Computed values

Al2Ga6PAs7 (Cm) | DFT (r2SCAN) | ΔH_mix relative to Ga8PAs7 (Cm) and Al8PAs7 (Cm): 4.634 meV/atom